Computed values

Compound, Space group, System, Functional, "Calculated direct gap E_g,dir [eV]"
InGa₃Se₃S, P3m1, +1.5% uniaxial strain along [0001], GW (G0W0@PBE), 1.788